First-principles data

Cs3 H6 Ir1(110) surface (Fm-3m), 12.7 Å film / hybrid DFT (HSE06) / distance between the film's outermost nuclei: 11.63 Å / shortest distance between two atoms: 1.655 Å